Computed values

With PBEsol, we obtain for diffusion of the interstitial F along the (101)[010] symmetric tilt grain boundary in θ-CuAl2 (remark: not checked against measurements; a lower structure of the clean boundary exists) a segregation energy from the same defect in bulk CuAl2 (negative if bound) of -0.47 eV.